DFT results

According to LAK on r²SCAN geometries, an O atom (bonded to 3 Ga; 3.86 Å from the defect) at interstitial H (charge -1; as H on metal; nearest metals Zn at 1.7 Å, Ga at 1.7 Å, Zn at 3.1 Å, Ga at 3.2 Å and Zn at 3.2 Å) in amorphous Ga-Zn oxide (Ga:Zn = 5:1) (remark: such values missed their lab check; a learned potential made the glass; usually not the lowest form at this charge; includes a lasting rearrangement of the glass) has a ¹⁷O QCC (C_Q) of 2.76 MHz.
According to LAK on r²SCAN geometries, an O atom (bonded to 2 In, 1 Ga and 1 Zn at 1.90 to 2.25 Å) in glassy InGaZnO4 (quenched, defect-free, sample ID 2) (remark: such values missed their lab check; a learned potential made the glass) has a ¹⁷O QCC (C_Q) of -3.66 MHz.